Computed values

Within DFT (r2SCAN), a (100)-oriented TlBF4 surface (Pnma) (top layer F (out of BF3), then BF2 (out of BF3), TlF, TlF, BF3, BF3 and TlF) is found to have a specific surface energy of 0.20 J m⁻². Ca migration by the interstitial mechanism in SrTiO3 (I4/mcm) (tetragonal, charge +2) was studied in hybrid DFT (HSE06), where its ΔEm for 3D migration equals 1.32 eV. Interstitial H in MgSn2O5 (Cmcm) (in the growth that favours it most) was studied in r²SCAN with HSE06 band edges, where its E_form (EF at midgap) equals -0.52 eV. Within hybrid DFT (HSE06), the W-S pair (W_Hf–S_O) in monoclinic HfO2 (remark: some electrons of S_O–W_Hf(-3) may be the host's own; a level of S_O–W_Hf may be missing) is found to have a charge-state transition level (−/3−) referenced to the VBM of 5.36 eV and a charge-state transition level (−/3−) under the CBM of 0.32 eV. Within r²SCAN+rVV10, a small hole polaron in HfS2 (R-3m) (remark: no self-trapped carrier was found) is found to have a polaron self-trapping energy of 0.00 eV. a (0001)-oriented GaNb2C surface (R3m) (top layer Ga, then Nb and C and, on the other side, top layer Nb, then C) was studied in DFT (r2SCAN), where its average surface energy of the two slab faces equals 2.48 J m⁻² and its average isotropic surface stress (positive = tensile) equals 0.9 N/m. Within DFT (r2SCAN), a (001)-oriented Bi2Ba5O10 surface (Cc) (top layer a half layer of O, then Ba and 2 O, from the bulk band edges) is found to have an ionization potential (IP) of 3.17 eV. a (0001)-oriented Al2S3 surface (R-3c) (top layer Al, then 3 S, from the bulk band edges) was studied in DFT (r2SCAN), where its ionization potential (IP) equals 7.39 eV. A dilute Ru dopant in Cr3Si-type AlMo3 was studied in DFT (r2SCAN) (remark: it replaces Mo), where its heat of solution ΔH_sol at the solubility limit equals 0.62 eV, its ΔV on adding the solute equals -1.9 Å³ per solute atom and its E_bind of the solute with its most strongly bound neighboring vacancy equals 0.38 eV. a (001)-oriented Au2PdNiBa8 surface (P2/m) (top layer 2 Ba, then 2 Au) was studied in DFT (r2SCAN), where its work function Φ equals 2.28 eV. Interstitial Mo in cubic Sc2O3 (Ia-3) was studied in hybrid DFT (HSE06) (remark: further charges may be stable), where its charge-state transition level (6+/5+) referenced to the VBM equals 0.80 eV, its charge-state transition level (6+/5+) under the CBM equals 4.91 eV, its charge-state transition level (5+/4+) referenced to the VBM equals 1.28 eV, its charge-state transition level (5+/4+) under the CBM equals 4.43 eV, its charge-state transition level (4+/3+) referenced to the VBM equals 1.61 eV and its charge-state transition level (4+/3+) under the CBM equals 4.10 eV. Ba incorporated on the Cs sublattice (Ba_Cs) in Cs2SO4 (Pnma) (site 4c at 0.01 0.25 0.2, in the growth that favours it most) was studied in r²SCAN with HSE06 band edges (remark: further charges may be stable), where its E_form (EF at midgap) equals -0.01 eV. a (01-12)-oriented MnCN2 surface (R-3m) (top layer N, then MnC, from the bulk band edges) was studied in hybrid DFT (HSE06), where its electron affinity (EA) equals 1.94 eV. Within r²SCAN with HSE06 band edges, N incorporated on the O sublattice (N_O) in GeTe2O6 (P21/c) (site 4e at 0.29 0.15 0.99, in the growth that favours it most) is found to have a formation energy at the VBM for charge state +3 of 0.25 eV, a formation energy at the VBM for charge state +2 of 1.49 eV, a formation energy at the VBM for charge state 0 of 3.93 eV and a formation energy at the VBM for charge state -1 of 6.04 eV. Within DFT (r2SCAN), the (110) surface of YNi4In (F-43m) (ending in half a plane of Ni over YNi2In) is found to have an outward displacement of the outermost Ni atoms relative to the slab centre of -0.33 Å. Er incorporated on the Li sublattice (Er_Li) in Zn2Li3SbO6 (C2/m) (site 4g at 0 0.33 0, in the growth that favours it most) was studied in r²SCAN with HSE06 band edges, where its E_form (EF at midgap) equals 0.33 eV. N incorporated on the O sublattice (N_O) in wurtzite ZnO (P63mc) was studied in r²SCAN with HSE06 band edges, where its free-to-bound emission linewidth at 300 K (hole capture in charge state -1) equals 0.38 eV. Within DFT (r2SCAN), a (105)-oriented AlGa2Ag3Se6 surface (I-4) (top layer Ag, then Se, Ag, GaSe, Se, GaSe, Ag, Se, Ag and AlSe and, on the other side, top layer GaSe, then Se, AlSe, Ag, Se, Ag, GaSe, Se and AlSe) is found to have an average surface energy of the two slab faces of 0.40 J m⁻², an occupied surface-state energy relative to the VBM of 0.20 eV and an average isotropic surface stress (positive = tensile) of 0.3 N/m. Within DFT (r2SCAN), the vacancy-Na pair (V_Te–Na_Cd) in sphalerite-type CdTe is found to have a complex binding energy (energy cost of separating the pair) for (Na_Cd–V_Te)^{•} formed from Na_Cd′ + V_Te^{••} of 0.88 eV and a complex binding energy (energy cost of separating the pair) for (Na_Cd–V_Te)′ formed from Na_Cd′ + V_Te^{×} of 0.60 eV. Within DFT (r2SCAN), a neutral vacancy on the O sublattice (V_O) in Nb14Ba4O23 (Cmmm) (site 4h at 0.34 0 0.5, O-rich) is found to have an energy of formation of 6.07 eV. The (110) surface of B2 IrAl (Pm-3m) (ending in IrAl over IrAl) was studied in DFT (r2SCAN), where its mean in-plane tensile surface stress equals 5.0 N/m. Within r²SCAN+rVV10 with HSE06 band edges, Zr incorporated on the La sublattice (Zr_La) in InLaGeS4 (P21) (in the growth that favours it most) is found to have a formation energy at the VBM for charge state +1 of -0.12 eV. Within r²SCAN+rVV10 with HSE06 band edges, a vacancy on the N sublattice (V_N) in Cd(CH4N2S)2(SCN)2·2H2O (P-1) (site 2i at 0.31 0.15 0.08) is found to have a no. of unpaired e⁻ (charge +1) of 0.00, a no. of unpaired e⁻ (charge 0) of 1, a no. of unpaired e⁻ (charge -1) of 0.00, a no. of unpaired e⁻ (charge -2) of 1 and a no. of unpaired e⁻ (charge -3) of 0.00. Within hybrid DFT (HSE06), Hf hopping between interstitial positions in wurtzite AlN (+4 charge state) (remark: In r2SCAN a form with the displaced host atom further from the guest, or the host further rearranged, lies up to 0.6 eV below the lowest compact form; this method missed its lab check) is found to have an Em in the (0 0 1) plane of 1.79 eV.